formula  symmetry  case  functional  remark  result
Li<sub>2</sub>Sr<sub>2</sub>ScAlN<sub>4</sub>  P2<sub>1</sub>, #4  -  r²SCAN  -  total magnetic moment per atom 0.0 μB/atom
Ba<sub>3</sub>Be<sub>2</sub>Si<sub>2</sub>  R-3m, #166  -  rev-vdW-DF2  -  density 4.00 g cm⁻³; energy above the lowest-energy combination of other phases 110 meV per atom; N(E<sub>F</sub>) 0.57 per eV per atom
Ba<sub>2</sub>AlSbTe<sub>2</sub> (101)  Pnma, #62  -  r2SCAN+rVV10  -  surface formation energy 0.5 J/m²
Zn2ZrON2  P63mc  -  r²SCAN  -  ΔH<sub>f</sub> -1.2 eV per atom
Cs<sub>8</sub>Ta<sub>7</sub>ReSi<sub>8</sub>S<sub>40</sub>  P1, #1  -  HSEsol  the magnetic order is undecided  total magnetic moment per atom 0.0 μB/atom
Cs<sub>2</sub>Na<sub>10</sub>Pt<sub>13</sub>Cu<sub>10</sub>  C2/m, #12  -  r²SCAN  -  shear modulus G 24 GPa; E 57 GPa
Nb<sub>4</sub>Co<sub>3</sub>NiSn<sub>4</sub>H  Cm, #8  NSP calculation  r²SCAN  -  density 8.46 g cm⁻³; energy of cohesion 4.76 eV per atom
ZrNb2C3  Immm  -  r²SCAN  -  total magnetic moment per atom 0.0 μB/atom
Y<sub>2</sub>Pd (010)  Pnma, #62  -  GGA-PBEsol  -  surface formation energy 1.1 J/m²
BaSrCuScO<sub>3</sub>Se  P4/nmm, #129  -  HSE06+D3  -  cell volume per atom 16 Å^3/atom
ordered InAs<sub>0.5</sub>P<sub>0.5</sub>  I-42d, #122  -  HSE  -  total magnetic moment per atom 0.0 μB/atom
CeThO4  P-3m1  -  r2SCAN+rVV10  -  cell volume per atom 14 Å^3/atom